Computed values

[DFT (r2SCAN)] BeGaNS [P3m1]: magnetic moment = 0.00 Bohr magnetons per atom
[r2SCAN+rVV10] CsRbHfO3 [Pnma], temperature: 300: lattice thermal conductivity κL in the c direction at 300 K from the phonon BTE with the r2SCAN functional = 1.18 W m⁻¹ K⁻¹